{"compound": "Pd2Si", "space_group": "P-62m", "system": "cleavage on the (10-10) plane, Fe2P-type structure, cut between atomic planes 1.49 Å apart, with Pd and Si outermost on one side and Pd on the other", "method": "r2SCAN meta-GGA", "decohesion energy without relaxation at a separation of 0.15 Å beyond the equilibrium interplanar spacing [J/m^2]": 0.111, "decohesion energy without relaxation at a separation of 0.3 Å beyond the equilibrium interplanar spacing [J/m^2]": 0.373, "decohesion energy without relaxation at a separation of 0.45 Å beyond the equilibrium interplanar spacing [J/m^2]": 0.713, "decohesion energy without relaxation at a separation of 0.6 Å beyond the equilibrium interplanar spacing [J/m^2]": 1.079, "decohesion energy without relaxation at a separation of 0.8 Å beyond the equilibrium interplanar spacing [J/m^2]": 1.558, "decohesion energy without relaxation at a separation of 1.05 Å beyond the equilibrium interplanar spacing [J/m^2]": 2.091}
{"compound": "Ir", "space_group": "Fm-3m", "system": "cleavage through a sheet of interstitial He in the (111) plane, 3.91 He per nm² or 1 per 4 primitive cells of the plane, neutral cell, cut between atomic planes 2.22 Å apart", "method": "r2SCAN meta-GGA", "unrelaxed W_sep at large separation [J/m^2]": 2.896}
{"compound": "Rh", "space_group": "Fm-3m", "system": "cleavage through a sheet of S on Rh sites in the (111) plane, 4.0 S per nm² or 1 per 4 primitive cells of the plane, neutral cell, cut between atomic planes 2.19 Å apart", "method": "r2SCAN meta-GGA", "remark": "r2SCAN probably overstates the clean faces' magnetism", "decohesion energy without relaxation at a separation of 0.25 Å beyond the equilibrium interplanar spacing [J/m^2]": 0.344, "decohesion energy without relaxation at a separation of 0.45 Å beyond the equilibrium interplanar spacing [J/m^2]": 0.851, "decohesion energy without relaxation at a separation of 0.9 Å beyond the equilibrium interplanar spacing [J/m^2]": 1.939, "decohesion energy without relaxation at a separation of 1.4 Å beyond the equilibrium interplanar spacing [J/m^2]": 2.727, "decohesion energy without relaxation at a separation of 2.2 Å beyond the equilibrium interplanar spacing [J/m^2]": 3.291, "unrelaxed W_sep at large separation [J/m^2]": 3.555}